Ba2 Se4 Ti1, slab model of the (100) surface, approximately 7 Å thick, indexed in the unit cell of the ordered structure by HSE06 hybrid DFT (remark: doubtful: this k-mesh is coarse for a metal) -> electron affinity (EA) 4.10 eV
tetragonal Bi2 Mg1 Ni2 Zr1 (I4̄2d), (110) slab, 4.4 Å thick film by r2SCAN+rVV10 -> electron affinity (EA) 3.66 eV
hexagonal Ga1 In1 Se1 Te1 (P6₃mc), two-dimensional (2D) nanosheet, 2-layer by HISS+SOC (remark: doubtful) -> electron affinity (EA) 4.23 eV
W2S3Te, Se substituting for S (site 2 of 3) in a sheet, 8.33% Se by r2SCAN meta-GGA (remark: doubtful) -> electron affinity (EA) 4.38 eV
Ag2 Cl6 Hf1, neutral Cl vacancy defect in a sheet, supercell of 36 atoms by GGA-PBEsol -> electron affinity (EA) 4.78 eV
Ca2SnO4 (Pbam), (100) surface, 5.7 Å film by GGA-PBEsol -> electron affinity (EA) 3.64 eV
monoclinic Hf2 Se8 Ti1 Zr1 (P2), two-dimensional (2D) nanosheet, 1L by DFT-LDA -> electron affinity (EA) 5.55 eV
alpha-ZrNCl, two-dimensional (2D) nanosheet, 2-layer by r2SCAN+rVV10 -> electron affinity (EA) 4.51 eV